Simulation summary

wurtzite GaN alloyed with Nd at 25% of the cation sites, 0 GPa, one Ga₃₆Nd₁₂N₄₈ quasirandom supercell, lowest of the unconstrained ferroelectric switching paths found, 48 formula units by HSE06 on r²SCAN+rVV10 geometries (remark: not checked against measurements; the saddle is unconfirmed) => energy barrier for polarization reversal 62.4 meV per formula unit
polar orthorhombic (Pca21) ZrO2 with Sc on 12.5% of the cation sites and compensating vacancies on 3.12% of the O sites, (001) film at 0% biaxial strain, one quasi-random Zr28Sc4O62 cell, uniform polarization reversal through the tetragonal structure by DFT (r2SCAN) (remark: not checked against measurements) => energy barrier for polarization reversal 14.5 meV per formula unit, ΔE between final and initial polarization states, E_final − E_initial, with dopants kept on their original sites 5.8 meV per formula unit, spontaneous polarisation along c, taken as half the switched charge 39.4 μC cm⁻²
polar orthorhombic (Pca21) ZrO₂ with Ti on 12.5% of the cation sites, uniform cation-plane-crossing switching path through Pbcm (oxygen crosses), (001) film, ε_biax = 0%, one quasirandom Zr₂₈Ti₄O₆₄ cell by r²SCAN+rVV10 (remark: not checked against measurements) => energy barrier for polarization reversal 107.1 meV per formula unit, ΔE between final and initial polarization states, E_final − E_initial, with dopants kept on their original sites 0.3 meV per formula unit, spontaneous polarisation along c, taken as half the switched charge 71.2 μC cm⁻²
wurtzite GaN with Li on 12.5% of the cation sites and Si on 25% of the cation sites, stress-free, one quasi-random Ga30Si12Li6N48 cell, lowest unconstrained path found for polarization reversal in 48 formula units by DFT (r2SCAN) (remark: not checked against measurements) => energy barrier for polarization reversal 95.0 meV per formula unit
Pca2_1 HfO₂:La with 6.25% La on the cation sublattice and 1.56% compensating plus 3.12% uncompensated V_O on the O sublattice, σ = 0, Hf₃₀La₂O₆₁ SQS (one configuration), homogeneous P reversal through P4_2/nmc by HSE06 on r²SCAN+rVV10 geometries (remark: not checked against measurements; an electronic state is unsure; the tetragonal structure is distorted) => energy barrier for polarization reversal 81.4 meV per formula unit
wz-Al₀.₇₅Sc₀.₂₅N alloyed with P at an anion fraction of 4.17%, 0 GPa, one Al₃₆Sc₁₂P₂N₄₆ quasirandom supercell, lowest of the unconstrained ferroelectric switching paths found, 48 formula units by DFT (r2SCAN) (remark: not checked against measurements) => energy barrier for polarization reversal 74.9 meV per formula unit
Gd-doped polar orthorhombic HfO₂ (Pca2₁) with Gd on 6.25% of cation sites and charge-compensating vacancies on 1.56% of O sites, film orientation (001), biaxial strain +1%, one Hf₃₀Gd₂O₆₃ SQS, switching path: uniform, polar ↔ spacer layer swap by DFT-LDA (remark: not checked against measurements) => energy barrier for polarization reversal 43.7 meV per formula unit, ΔE between final and initial polarization states, E_final − E_initial, with dopants kept on their original sites 16.9 meV per formula unit, spontaneous polarisation along c, taken as half the switched charge 48.7 μC cm⁻²